DFT results

Within transition-state theory on optB88-vdW//r²SCAN+rVV10, the reaction C4H7O2* → C3H7* + CO2 at a full inhibitor layer of butanoic acid (bound by nPrCOOH → C4H7O2* + ½ H2; 5.6 per nm²) on bare TiN(100) surface (1.78 nm² cell) (remark: r2SCAN+rVV10 missed its lab check on layers' densities and losses; a higher saddle may lie on the way; faster ways of decomposing weren't searched; the loss may only thin the layer; with estimated vibrations) is found to have a common logarithm of the net per-site reaction rate in s⁻¹ at 150 °C, competition from other reactions ignored of -22.5, a common logarithm of the net per-site reaction rate in s⁻¹ at 250 °C, competition from other reactions ignored of -15.6, a common logarithm of the net per-site reaction rate in s⁻¹ at 350 °C, competition from other reactions ignored of -11.0 and a common logarithm of the net per-site reaction rate in s⁻¹ at 450 °C, competition from other reactions ignored of -7.6.
The reaction Hf(NMe2)4 → HfC8H24N4(H)* (in which the surface's O-H bond parts, with what it took from the surface in brackets; Hf(NMe2)4 = tetrakis(dimethylamido)hafnium) at a full inhibitor layer of butyl(dimethylamino)dimethylsilane (bound by SiMe2(nBu)(NMe2) + H* → SiC6H15* + C2H7N; 2.5 per nm²) on amorphous HfO2 with 6.7 OH per 100 Å² of surface (1.19 nm² cell, gas at 10 Pa) was studied in transition-state theory on r²SCAN+rVV10 (remark: not checked against measurements; a product has no bond to the surface, and might desorb; one patch of a glass that a learned potential made; the product can fall back, so it assumes a further step that takes 1 s; with estimated vibrations), where its common logarithm of the net per-site reaction rate in s⁻¹ at 150 °C, competition from other reactions ignored equals -22.1, its common logarithm of the net per-site reaction rate in s⁻¹ at 250 °C, competition from other reactions ignored equals -21.9 and its common logarithm of the net per-site reaction rate in s⁻¹ at 350 °C, competition from other reactions ignored equals -21.7.
Within transition-state theory on optB88-vdW//r²SCAN+rVV10, the reaction Ru(tmm)(CO)3 → Ru(CO)3* + tmm* (Ru(tmm)(CO)3 = tricarbonyl(trimethylenemethane)ruthenium) at a full inhibitor layer of isopropanol (bound by iPrOH → C3H7O* + ½ H2; 3.4 per nm²), less one molecule per cell, on bare Cu(111) (1.48 nm² cell, gas at 10 Pa) (remark: not checked against measurements; from a constrained structure, not a true saddle; the inhibitors move aside, over an unknown barrier; the product can fall back, so it assumes a further step that takes 1 s; the top may be a constrained point on the way into the layer; with estimated vibrations) is found to have a common logarithm of the net per-site reaction rate in s⁻¹ at 150 °C, competition from other reactions ignored of -11.0, a common logarithm of the net per-site reaction rate in s⁻¹ at 250 °C, competition from other reactions ignored of -11.5 and a common logarithm of the net per-site reaction rate in s⁻¹ at 350 °C, competition from other reactions ignored of -11.7.
Within transition-state theory on r²SCAN+rVV10, the reaction C11H19O2* + H2 → Hthd + H* at a full inhibitor layer of 2,2,6,6-tetramethyl-3,5-heptanedione (enol) (bound by Hthd → C11H19O2* + ½ H2; 1.3 per nm²) on bare tungsten(110) (1.48 nm² cell, gas at 10 Pa) (remark: this method missed its lab check on layers' densities and losses) is found to have a common logarithm of the net per-site reaction rate in s⁻¹ at 150 °C, competition from other reactions ignored of -33.6, a common logarithm of the net per-site reaction rate in s⁻¹ at 250 °C, competition from other reactions ignored of -23.3, a common logarithm of the net per-site reaction rate in s⁻¹ at 350 °C, competition from other reactions ignored of -16.3 and a common logarithm of the net per-site reaction rate in s⁻¹ at 450 °C, competition from other reactions ignored of -11.8.
Within transition-state theory on HSE06-D3(BJ)//r²SCAN+rVV10, the reaction N-H* + MoCp2H2 → N-MoH(C5H5)2* + H2 (MoCp2H2 = bis(cyclopentadienyl)dihydridomolybdenum) at a full inhibitor layer of acetic acid (bound by AcOH + NH2* → C2H3O2* + NH3; 4.3 per nm²) on amorphous Si3N4 film surface with NH2 and NH site densities of 4.3 and 4.3 nm⁻², respectively (1.16 nm² cell, gas at 10 Pa) (remark: not checked against measurements; a spectator ligand has slipped on or left its metal; an unconfirmed saddle; its edge-sharing tetrahedra may be unusually reactive; one patch of a glass that a learned potential made; the separated products may be too high; the slab has a lower form; with estimated vibrations) is found to have a common logarithm of the net per-site reaction rate in s⁻¹ at 150 °C, competition from other reactions ignored of -30.9, a common logarithm of the net per-site reaction rate in s⁻¹ at 250 °C, competition from other reactions ignored of -25.3 and a common logarithm of the net per-site reaction rate in s⁻¹ at 350 °C, competition from other reactions ignored of -21.5.
The reaction Hf(NMe2)4 → C8H23HfN4* + H* (by C-H scission; Hf(NMe2)4 = tetrakis(dimethylamido)hafnium) at a full inhibitor layer of octylphosphonic acid (bound by OctPO3H2 → PC8H18O3* + ½ H2; 5.7 per nm²) on bare ruthenium(0001) (1.57 nm² cell, gas at 10 Pa) was studied in transition-state theory on r²SCAN+rVV10 (remark: not checked against measurements; a structure isn't fully relaxed; a surface atom is drawn up, over an unknown barrier; from a constrained structure, not a true saddle; the final products' energy is unknown; with estimated vibrations), where its common logarithm of the net per-site reaction rate in s⁻¹ at 150 °C, competition from other reactions ignored equals -116.4, its common logarithm of the net per-site reaction rate in s⁻¹ at 250 °C, competition from other reactions ignored equals -95.4 and its common logarithm of the net per-site reaction rate in s⁻¹ at 350 °C, competition from other reactions ignored equals -81.2.
Within transition-state theory on rev-vdW-DF2//r²SCAN+rVV10, the reaction [C3H4F3S]* + MoO2Cl2 → Cl* + [C3H4F3S]MoO2Cl at a full inhibitor layer of CF3C2H4SH (bound by CF3C2H4SH → C3H4SF3* + ½ H2; 5.9 per nm²) on bare molybdenum(110) (1.54 nm² cell, gas at 10 Pa) (remark: not checked against measurements; from a constrained structure, not a true saddle; its electronic state is in doubt; the top may be a constrained point on the way into the layer; with estimated vibrations) is found to have a common logarithm of the net per-site reaction rate in s⁻¹ at 250 °C, competition from other reactions ignored of -35.6, a common logarithm of the net per-site reaction rate in s⁻¹ at 400 °C, competition from other reactions ignored of -27.9 and a common logarithm of the net per-site reaction rate in s⁻¹ at 550 °C, competition from other reactions ignored of -22.9.
The reaction O-H* + Si(NCO)4 → O-Si(NCO)3* + HNCO at a full inhibitor layer of (dimethylamino)trimethylsilane (bound by SiMe3(NMe2) + H* → SiC3H9* + C2H7N; 0.7 per nm²) on methylated amorphous SiO2 (a model of SiOCH), with 2.8 Si-CH3 and 1.4 OH per nm² (1.45 nm² cell, gas at 10 Pa) was studied in transition-state theory on rev-vdW-DF2//r²SCAN+rVV10 (remark: not checked against measurements; one patch of a glass that a learned potential made; the slab may have a lower form; with estimated vibrations), where its common logarithm of the net per-site reaction rate in s⁻¹ at 150 °C, competition from other reactions ignored equals -15.8, its common logarithm of the net per-site reaction rate in s⁻¹ at 250 °C, competition from other reactions ignored equals -13.3 and its common logarithm of the net per-site reaction rate in s⁻¹ at 350 °C, competition from other reactions ignored equals -11.6.
Within transition-state theory on HSE06-D3(BJ)//r²SCAN+rVV10, the reaction N-H* + RuO4 → N-RuO3(OH)* on NH2- and H-passivated Si(100)-(2×1) with one of each on every dimer and the NH2 groups lined up on a single side of the row (1.18 nm² cell, gas at 10 Pa) (remark: r2SCAN+rVV10 missed its lab check on sticking probabilities; a lower, reacted state exists; an electron probably moves on adsorption; its electronic state is in doubt; the product can fall back, so it assumes a further step that takes 1 s; with estimated vibrations) is found to have a common logarithm of the net per-site reaction rate in s⁻¹ at 150 °C, competition from other reactions ignored of -16.4, a common logarithm of the net per-site reaction rate in s⁻¹ at 250 °C, competition from other reactions ignored of -15.8, a common logarithm of the net per-site reaction rate in s⁻¹ at 350 °C, competition from other reactions ignored of -15.4 and a common logarithm of the net per-site reaction rate in s⁻¹ at 450 °C, competition from other reactions ignored of -15.1.
Within transition-state theory on rev-vdW-DF2//r²SCAN+rVV10, the reaction Si-H* + MoO2Cl2 → Si-(MoO2Cl2·H)* on dimerized (100) face of Si0.5Ge0.5 (2×1 reconstruction, every dimer atom singly H-terminated) (1.22 nm² cell, gas at 10 Pa) (remark: this method missed its lab check on sticking probabilities; one random arrangement of the alloy; the product can fall back, so it assumes a further step that takes 1 s; with estimated vibrations) is found to have a common logarithm of the net per-site reaction rate in s⁻¹ at 150 °C, competition from other reactions ignored of -7.4, a common logarithm of the net per-site reaction rate in s⁻¹ at 250 °C, competition from other reactions ignored of -8.6, a common logarithm of the net per-site reaction rate in s⁻¹ at 350 °C, competition from other reactions ignored of -9.3 and a common logarithm of the net per-site reaction rate in s⁻¹ at 450 °C, competition from other reactions ignored of -9.9.